- hexagonal boron nitride, C_B–Mg_B complex, at the measured lattice, charge -1, spin 1/2, about C1 symmetry, nucleus: B with 3 N at 1.43 to 1.44 Å, 2.47 Å from the atom with the most spin: HSE06 (remark: this charge is never the stable one; in a test radical the isotropic part was over 25% off the all-electron value) isotropic ¹¹B hyperfine coupling a 1.67 MHz, axial ¹¹B hyperfine coupling b (A∥ = a + 2b) 1.42 MHz